Computed values

| Crystal | Symmetry | measured | Method | Formation energy [eV atom⁻¹] |
|---|---|---|---|---|
| Ga3Pt2La2Ba | R-3m | - | r²SCAN+rVV10 | -0.93 |
| B4 MgSe | - | MgSe (NaCl type (B1), Fm-3m): formation enthalpy = -272 kJ/mol (298 K) | r²SCAN+rVV10 | -1.45 |
| wurtzite-derived Zn2PN3 | - | - | r²SCANh | -0.57 |
| W7USb16O48 | P1 | - | r²SCANh | -1.85 |
| CsSc3HfGeN3 | Cmcm | - | PBEsol | -1.43 |
| ordered Cs2Li2CuGaSe2.5S1.5 | C2 | - | r2SCAN | -1.19 |
| Cs2NaYH6 | Fm-3m | - | r2SCAN | -0.38 |
| ZrCuO3 | P21/c | - | r²SCAN+U+rVV10 | -2.52 |
| Ti3Ga2N2 | P-3m1 | - | r2SCAN | -1.29 |
| Al2Gd4O9 | P21/c | - | r2SCAN | -3.61 |
| ReEuBa2O6 | Fm-3m | - | r2SCAN | -2.76 |
| Y4CaSb4Te | I4/mmm | - | r2SCAN | -1.48 |